DFT results

ReAlB4 in No. 191 by hybrid DFT (HSE06) -> volume 8.4 Å³ per atom
CaAl2O4 in No. 11, (001) in-plane biaxial strain of -0.8% by DFT (r2SCAN) -> calculated band gap 5.59 eV
InAl2Te3 in No. 12 by r2SCAN+D3(BJ) (remark: without LO-TO splitting) -> highest zone-center phonon 423 cm⁻¹
LiLaNI in R3m, on the lattice of LiLaNBr by DFT-PBEsol -> calculated smallest direct gap 2.035 eV
LuTi2TaO8 in No. 119 by DFT (r2SCAN) -> electron effective mass 1.08 electron masses
PtCo3Ge2 in No. 99 by DFT-PBEsol -> lattice constant a 3.592 Å, lattice constant c 5.939 Å, density 11.21 g/cm³, mean distance to the nearest neighbour 2.358 Å, mean distance from Co to its 9 nearest neighbours 2.509 Å
SrCaRuH6 in No. 216 by DFT-PBEsol -> formation energy -0.65 eV per atom
Hg4MgS4Se in R3m by HISS -> volume 25.5 Å³ per atom
ordered Sr0.5Ca0.5O in No. 123 by WC -> volume 15.4 Å³ per atom
V6RuMo in No. 123 by LDA (VWN) -> calculated band gap 0.00 eV
Ba4CuZn in No. 123 by r2SCAN+SOC -> formation energy -0.05 eV per atom
LiScAlBiO6 in No. 146, +1.5% strain applied along the [1-100] axis by DD-r2SCANH -> calculated smallest direct gap 3.482 eV
K3HF2 in No. 164 by MS0 -> electron effective mass 0.57 electron masses
ordered Nb0.5Ta0.5Mo2 in No. 65 by hybrid DFT (HSE06) -> density of states within about 0.2 eV of the Fermi level 0.343 states/eV per atom, shear modulus (Hill average) 120.8 GPa, Young's modulus (Hill average) 313.5 GPa, Poisson's ratio (Hill average) 0.298, longitudinal speed of sound in a polycrystal 6.101 km/s, transverse speed of sound in a polycrystal 3.272 km/s
KGaGe in No. 194, at the lattice parameters of KGaSi by DFT (LDA) (remark: without LO-TO splitting) -> highest zone-center phonon 300 cm⁻¹
Sc2MoAl3 in No. 166 by hybrid DFT (HSE06) -> density of states within about 0.4 eV of the Fermi level 0.511 states/eV per atom, shear modulus (Hill average) 76.96 GPa, Young's modulus (Hill average) 188.9 GPa, elastic constant C11 206.1 GPa, elastic constant C12 61.96 GPa, elastic constant C13 65.70 GPa